Computed values

Crystal  Space group  System  Theory  Remark  Result
W substituting for Sc at the coincidence interface of Al3Sc(111) with N-terminated TiN(111)  -  substituting on the most open Sc site, one solute atom per 0.87 nm², matched at 1:4 surface cells, rotated by 0°, TiN strained by -3.4% and -3.4%  DFT (r2SCAN)  not checked against measurements; an idealized interface, with no sites tried inside the TiN  energy of the segregated solute minus that of the solute on a substitutional site in bulk Al3Sc -0.37 eV
aqueous cleavage of the Si-O bond of Si(C(CH3)3)(OH)2-OSiH3 (a cluster model of a low-k film or a silane's monolayer) by acid hydrolysis with H3O⁺  -  1 M etchant, 3 more waters treated explicitly, associative channel  ωB97M-V/C-PCM//B3LYP-D4  this method missed its lab check; probably too high, as the hydronium must stay beside the bond  largest free energy barrier at 25 °C measured from the reactants or any preceding minimum 108.1 kJ mol⁻¹; base-10 logarithm of the per-bond Eyring rate in s⁻¹ at 25 °C and an etchant concentration of 1 mol L⁻¹ -6.1
Si2N2O  -  O primary knock-on atom (PKA), sinoite structure, c < b < a, PKA bonded to 2 Si, 200-atom supercell, 0 K, recoil along [-0.15 1 0.99], 64° from the direction to a bonded neighbor, impact parameter 0.7 Å with the O atom 3.3 Å ahead  r2SCAN molecular dynamics  not checked against measurements  stored defect energy after relaxation (15.7 eV PKA) 8.48 eV; stored defect energy after relaxation (17.2 eV PKA) 7.38 eV
zinc-blende GaAs  F-43m  Mg–vacancy complex (Mg(Ga)–V(As)), most stable geometry for each charge state  DFT (r2SCAN)  -  defect relaxation volume in charge state -1 at EF = E_VBM -17.1 Å3; relaxation volume in charge state -1 with the Fermi level at the conduction band minimum -34.8 Å3; (dE_f/dε_∥)_min over orientations, (001) biaxial strain, tension positive, q = -1, EF = E_VBM 60 meV/%; maximum dE_f/dε over defect orientations for biaxial tensile strain in the (001) plane, q = -1, EF at the VBM 146 meV/%; strain sensitivity of the defect formation energy under [110] uniaxial tensile stress, signed minimum over orientations (q = -1, Fermi level at VBM) 2 meV/%; maximum strain derivative of the defect formation energy over orientations, uniaxial tension along [110], charge state -1, Fermi level at the VBM 84 meV/%